Computed values

[HSE06-D3//r²SCAN+rVV10] benzotriazole adsorbed on Si(100)-(2×1), with one Cl on each dimer atom, molecular adsorbate, areal density 0.85 nm⁻² (remark: not checked against measurements): energy of adsorption, negative when adsorption is favorable = -0.45 eV
[GGA-PBEsol] Ni_Al substitution at the Σ5 (210)[001] STGB in Cu3Au-type Al3Sc, 0.89 solute atoms/nm² (remark: not checked against measurements): segregation energy from the same sort of site in bulk Al3Sc (negative if bound) at the most stable site = -0.91 eV
[r²SCAN] NiSi (MnP-type), (110) twin boundary, Mo on Si site, solute coverage of one atom per 0.68 nm² (remark: not checked against measurements; the fracture surfaces are metastable): Rice-Wang ΔW_sep per solute, most favorable free-surface site on either side of the fracture (< 0 embrittling) = -0.27 eV, change in ideal work of separation per area, solute in its most stable free-surface site on either side = -0.06 J/m^2, solute segregation energy to the free surface of NiSi, substitutional bulk reference, most favourable site on either fracture surface (negative favours segregation) = -1.57 eV
[PBE0-D3(BJ)//ωB97X-D3(BJ)] e + AlCl2(NiPr2) → NiPr2 + AlCl2+ + 2e (dissociative ionization, gas phase) (remark: not checked against measurements): thermochemical reaction threshold ΔE(0 K) = 11.67 eV
[r²SCAN] Σ59 [11-2](7-13) STGB in FCC Al: r_max of interstitial sites (site centre to nearest nucleus) = 2.41 angstrom
[r²SCAN] Al at the coincidence-site-lattice interface Rh(111)/bcc Ta(110), one solute atom per 0.75 nm², with Ta strained -0.4% and -2.4% to fit a 6:5 surface-cell match at 19.5° rotation (remark: not checked against measurements; an idealized interface, with no sites tried inside the Ta; the host has moments that may be an artifact; the conductor would break within itself first): solute segregation energy to the free Rh fracture surface relative to a substitutional site in bulk Rh (negative if bound) = -0.24 eV
[ωB97M-V//ωB97X-D3(BJ)] gas-phase dissociation ZnEt2(NCMe)⁺ → ZnEt(NCMe) + C2H5⁺, NCMe: acetonitrile (remark: not checked against measurements): ΔE of dissociation at 0 K = 3.88 eV
[r²SCAN-D4//ωB97X-D3(BJ)] gaseous OsF4⁺, quartet, cation of: osmium tetrafluoride (remark: a ground state's spin is unsure): ΔEel(quartet → doublet) = 0.19 eV
[optB88-vdW//r²SCAN+rVV10] bare Cu(111), reaction Hf(NEtMe)4 → C12H31HfN4* + H* (by C-H scission; Hf(NEtMe)4 = tetrakis(ethylmethylamido)hafnium) at a full inhibitor layer of 3-hexyne (bound by hexyne → C6H9* + ½ H2; 2.7 per nm²), less one molecule per cell,, 1.48 nm² cell (remark: not checked against measurements; a product has no bond to the surface, and might desorb; the inhibitors move aside, over an unknown barrier): adsorbed-product state energy with respect to the isolated reactants = -0.09 eV
[r²SCAN+rVV10] isolated slab with 8 metal-atom layers built from bulk ferroelectric Pca21 HfO2 in the (101) orientation, c-axis polarization, 1 HF added to each side of the slab, in-plane cell area 36 Å² (remark: not checked against measurements): average Bader charge on the cations of cation plane 7, counting from the surface with positive polarization charge = 2.65 e, average Bader charge on the cations of cation plane 8, counting from the surface with positive polarization charge = 2.65 e
[PBE0-D3(BJ)//ωB97X-D3(BJ)] F atom elimination upon electron attachment to isolated SiF4(NH3) yielding SiF3(NH3)⁻ as fragments held weakly together (remark: not checked against measurements): thermochemical reaction threshold ΔE(0 K) = 4.52 eV
[r²SCAN+rVV10] Mn(EtCp)2 adsorbed on hydroxylated α-Al2O3(0001), with 15.3 bridging OH per nm², coverage 0.73 per nm², intact: shortest nonbonded Mn···H distance between adsorbate Mn and surface H = 2.96 angstrom, largest-magnitude change in Mn-C bond length on adsorption (signed) = 0.200 angstrom, largest-magnitude change in C-C bond length on adsorption (signed) = 0.013 angstrom
[HSE06 (partly with r²SCAN force constants) + T-matrix and Boltzmann transport] corundum-type gallia, substitutional arsenic impurity at the oxygen site (As_O), -1 charge state, 1 × 10²⁰ defects per cm³, at 300 K within the relaxation time approximation, excluding scattering by free carriers (remark: the same calculation in r2SCAN missed its lab check on dopants that give free carriers; the defect's scattering is probably a little low): phonon frequency at 50% cumulative lattice thermal conductivity = 2.6 THz, phonon mean-free-path threshold below which 50% of heat conduction occurs = 34 nm
[LC-ωPBE-D3(BJ)/SMD//B3LYP-D4 with no outer waters] the aqueous equilibrium [In(H2O)6]³⁺ + C2H3O3⁻ ⇌ [In(C2H3O3)(H2O)4]²⁺ + 2 H2O, ligand, in any protonation state: glycolate (remark: the same calculation in ωB97M-V/SMD missed its lab check; the method's mean absolute error on like measurements is 8.8 log units): lg K for complex formation at 25 °C = 10.4
[unimolecular rate theory on r²SCAN-D4//PBE0-D3(BJ)] gaseous CH3CH(CH3)NC(CH3)NC(CH3)CH3, partial pressure 10 Pa in 100 Pa of N2 (remark: the same calculation in ωB97M-V missed its lab check on main-group rates; faster routes may be missing): log k upper limit (base 10, k in s⁻¹) for total one-step unimolecular decomposition at 100 °C = -17.8, log k upper limit (base 10, k in s⁻¹) for total one-step unimolecular decomposition at 200 °C = -9.9, log k upper limit (base 10, k in s⁻¹) for total one-step unimolecular decomposition at 300 °C = -4.6, log k upper limit (base 10, k in s⁻¹) for total one-step unimolecular decomposition at 400 °C = -0.9, temperature giving an upper bound of 0.01 s⁻¹ on the total first-order rate constant for one-step unimolecular decomposition = 370 °C
[HSE06 (relaxed in HSE06)] missing oxygen atom in amorphous In-Zn oxide with an In-to-Zn atomic ratio of 1:5 (remark: a learned potential made the glass; not checked against measurements): σ over sites of the lowest single-hop barrier for vacancy migration, charge +2 = 0.36 eV